Simulation summary

## rutile TiO2 in P42/mnm, Co on Ti's site, charge 0, spin 1/2, about C1 symmetry, nucleus: Co with 6 O at 1.85 to 1.91 Å, part of the defect and with the most spin
DD-PBE0 on HSE06 geometries results
remark: transition-metal guests' couplings missed their lab check; a lower, rearranged state exists; the orbital term is left out, and may be large
A_iso(⁵⁹Co): -115 MHz
axial part (A_∥ − A_iso)/2 of the ⁵⁹Co hyperfine coupling: -123 MHz